α-cristobalite SiO$_2$(101) slab terminated with Cl at an areal density of 4.9 nm⁻², etch step (*O)2SiCl2 + Cl2(g) → (*O)SiCl3 + *OCl (Cl2 breaking the Si-O back bond; once the site has reacted with 1 HCl), computational cell spanning 1.63 nm² in the surface plane by transition-state theory on HSE06-D3(BJ)//r²SCAN+rVV10 with a ωB97M-V cluster correction (remark: r2SCAN+rVV10 missed its lab check on barriers; a lower path may exist) → log10 of the elementary-step rate per free surface site in s⁻¹ from the gas at p = 1 Torr and T = 25 °C -48.5, log10 of the elementary-step rate per free surface site in s⁻¹ from the gas at p = 1 Torr and T = 250 °C -26.8, log10 of the elementary-step rate per free surface site in s⁻¹ from the gas at p = 1 Torr and T = 600 °C -15.2, log10 k (k in s⁻¹, reaction from the adsorbed state, 25 °C) -43.1, log10 k (k in s⁻¹, reaction from the adsorbed state, 250 °C) -19.7, log10 k (k in s⁻¹, reaction from the adsorbed state, 600 °C) -7.3
Ge(110):F (1 F per top Ge), etch step (*Ge)(*GeF)2GeF + H2O(g) → (*Ge)(*GeF)GeF(OH) + *GeHF (H2O breaking the Ge-Ge chain bond), computational cell spanning 1.36 nm² in the surface plane by transition-state theory on RPBE//r²SCAN+rVV10 (remark: r2SCAN+rVV10 missed its lab check on barriers) → log10 of the elementary-step rate per free surface site in s⁻¹ from the gas at p = 1 Torr and T = 25 °C -28.9, log10 of the elementary-step rate per free surface site in s⁻¹ from the gas at p = 1 Torr and T = 250 °C -15.8, log10 of the elementary-step rate per free surface site in s⁻¹ from the gas at p = 1 Torr and T = 600 °C -8.7
Si(100)-(2×1), with one H on each dimer atom, etch step (*Si)2(*SiH)Si• + CH3Cl(g) → (*Si)2(*SiH)SiCl + CH3(g) (the dangling bond taking Cl from CH3Cl), 1.18 nm² cell by transition-state theory on HSE06-D3(BJ)//r²SCAN+rVV10 (remark: this method missed its lab check on barriers; semilocal DFT tends to lower or remove radicals' barriers) → log10 of the elementary-step rate per free surface site in s⁻¹ from the gas at p = 1 Torr and T = 25 °C 0.2, log10 of the elementary-step rate per free surface site in s⁻¹ from the gas at p = 1 Torr and T = 250 °C 1.8, log10 of the elementary-step rate per free surface site in s⁻¹ from the gas at p = 1 Torr and T = 600 °C 2.8, log10 k (k in s⁻¹, reaction from the adsorbed state, 25 °C) 5.4, log10 k (k in s⁻¹, reaction from the adsorbed state, 250 °C) 8.5, log10 k (k in s⁻¹, reaction from the adsorbed state, 600 °C) 10.2